{"compound": "clean tungsten (110) surface", "system": "reaction [C2H5S]* + Hf(NMe2)4 → NMe2* + [C2H5S]Hf(NMe2)3 (Hf(NMe2)4 = tetrakis(dimethylamido)hafnium) at a full inhibitor layer of diethyl disulfide (bound by Et2S2 → 2 C2H5S*; 2.7 per nm²), less one molecule per cell,, supercell area of 1.48 nm²", "method": "r2SCAN+rVV10", "remark": "not checked against measurements; an unconfirmed saddle", "apparent activation energy relative to the separated reactants [eV]": -0.22, "transition-state energy relative to the adsorbed state [eV]": 0.70}